Calculated properties

EAM (force field) gives rhombohedral Al3Cu3Ni (space group R3m) (remark: doubtful: it relaxed to a cell whose proportions differ from the given one's by over 8%; without LO-TO splitting) a highest phonon wavenumber at q = 0 (without LO–TO splitting) of 281 cm⁻¹.
PET-OMat-S (machine-learned potential) predicts that Co2Pt2Cu3 (space group I4mm) (remark: without LO-TO splitting) has a highest phonon wavenumber at q = 0 (without LO–TO splitting) of 250 cm⁻¹.
DFT (PBEsol) gives UV2 (space group Fd-3m) (+4.5% uniaxial strain along [001], other dimensions held) (remark: without LO-TO splitting) a highest phonon wavenumber at q = 0 (without LO–TO splitting) of 315 cm⁻¹.
PET-OMAD-S (machine-learned potential) predicts that CaScAuSe3 (space group P21/m) (remark: without LO-TO splitting) has a highest phonon wavenumber at q = 0 (without LO–TO splitting) of 258 cm⁻¹.
MACE-MPA-0 (machine-learned potential) predicts that tetragonal In2NiS4 (space group I-4) (remark: without LO-TO splitting) has a highest phonon wavenumber at q = 0 (without LO–TO splitting) of 279 cm⁻¹.
MACE-MPA-0 (machine-learned potential) gives RhCo (space group Pm-3m) (remark: without LO-TO splitting) a highest phonon wavenumber at q = 0 (without LO–TO splitting) of 178 cm⁻¹.
EAM (force field) gives orthorhombic Au4Pd3 (space group Immm) (remark: without LO-TO splitting) a highest phonon wavenumber at q = 0 (without LO–TO splitting) of 161 cm⁻¹.
SevenNet-l3i5 (machine-learned potential) gives CaIrRhO6 (space group P-31m) (remark: without LO-TO splitting) a highest phonon wavenumber at q = 0 (without LO–TO splitting) of 574 cm⁻¹.
MACE-MPA-0 (machine-learned potential) gives tetragonal NV2 (space group I4_1/amd) (remark: without LO-TO splitting) a highest phonon wavenumber at q = 0 (without LO–TO splitting) of 529 cm⁻¹.
PET-OMat-S (machine-learned potential) gives UAg2Si2 (space group I4/mmm) (remark: without LO-TO splitting) a highest phonon wavenumber at q = 0 (without LO–TO splitting) of 461 cm⁻¹.
DFT (r2SCAN) gives Ag2AuSb4 (space group C2/m) (remark: without LO-TO splitting) a highest phonon wavenumber at q = 0 (without LO–TO splitting) of 141 cm⁻¹.
PBEsol+D3(BJ) predicts that tetragonal AgMgRbTe2 (space group I-4m2) (remark: without LO-TO splitting) has a highest phonon wavenumber at q = 0 (without LO–TO splitting) of 273 cm⁻¹.
MACE-MPA-0 (machine-learned potential) gives tetragonal As7Ga2In2Sc3 (space group I4mm) (remark: without LO-TO splitting) a highest phonon wavenumber at q = 0 (without LO–TO splitting) of 207 cm⁻¹.
hybrid DFT (HSE06) gives orthorhombic HfIrNi (space group Cmcm) (remark: without LO-TO splitting) a highest phonon wavenumber at q = 0 (without LO–TO splitting) of 259 cm⁻¹.
CHGNet 0.3.0+D3(BJ) (machine-learned potential) gives hexagonal BrGeP (space group P6_3mc) (pressure: 3 GPa) (remark: without LO-TO splitting) a highest phonon wavenumber at q = 0 (without LO–TO splitting) of 295 cm⁻¹.
PET-OMAD-S (machine-learned potential) gives YPdAl5 (space group P4/mmm) (remark: without LO-TO splitting) a highest phonon wavenumber at q = 0 (without LO–TO splitting) of 325 cm⁻¹.